Computed values

ordered CdS0.5Se0.125Te0.375 (space group Cm, no. 8)
functional: optB86b-vdW
remark: doubtful: it includes the strain energy of another functional's geometry
ΔHf: -0.52 eV atom⁻¹

Zr3Ru3Ge2Si (space group P-62m, no. 189)
functional: HSE
ΔHf: -1.04 eV atom⁻¹

Nb10Se3O (space group Amm2)
functional: r2SCAN+D3(BJ)
ΔHf: -0.62 eV atom⁻¹

Sr2Ca2In2N (space group I41/amd)
functional: MACE-MPA-0 (machine-learned potential)
ΔHf: -0.59 eV atom⁻¹

ScZn2Ga2 (space group I4/mmm, no. 139)
functional: r2SCAN+rVV10
ΔHf: -0.39 eV atom⁻¹

WTi3O8 (space group Immm)
functional: HSE
remark: doubtful: it includes the strain energy of another functional's geometry
ΔHf: -2.81 eV atom⁻¹

CoAl3 (space group P63/mmc, no. 194)
functional: DFT-LDA
remark: doubtful: it includes the strain energy of another functional's geometry
ΔHf: -0.42 eV atom⁻¹
measured: CoAl3 (phase not stated): formation enthalpy = -36.4 kcal/mol, or -0.395 eV/atom (298 K)

NiCuAl3 (space group P3m1, no. 156)
functional: r²SCAN
ΔHf: -0.46 eV atom⁻¹

W2Cr2CN3 (space group P-6m2)
functional: r2SCAN+rVV10
ΔHf: -0.30 eV atom⁻¹

BeZn2SSe2 (space group Imm2, no. 44)
functional: r²SCAN
ΔHf: -0.90 eV atom⁻¹

Rh3GeBi2 (space group Cmc21, no. 36)
functional: DFT-LDA
remark: doubtful: it includes the strain energy of another functional's geometry
ΔHf: -0.30 eV atom⁻¹

MgHfBi (space group I4/mmm, no. 139)
functional: AM05
remark: doubtful: it includes the strain energy of another functional's geometry
ΔHf: -0.24 eV atom⁻¹